Calculated properties

formula  space group  system  theory  result
SnHfO$_{4}$  Cmmm, orthorhombic  temperature: 300, grain: 1000  r²SCAN  κ$_{L}$ along the highest-κ direction at 300 K (r2SCAN, BTE) 46.34 W/(m K); isotopically pure average lattice thermal conductivity at 300 K (r2SCAN, BTE) 33.44 W/(m K); four-phonon contribution to the total scattering rate of heat-carrying phonons at 300 K (BTE, r2SCAN) 3.9 %; Λ$_{50}$ at 300 K (phonon BTE, r2SCAN) 75.0 nm; aa component of the lattice thermal conductivity tensor at 300 K (BTE with r2SCAN force constants) 25.24 W/(m K); phonon thermal conductivity along b at 300 K from r²SCAN Boltzmann transport calculations 26.88 W/(m K)
ordered Mg$_{0.5}$Zn$_{0.5}$O  I4$_{1}$/amd, tetragonal  -  r²SCAN  κ$_{L}$ along the highest-κ direction at 300 K (r2SCAN, BTE) 14.98 W/(m K)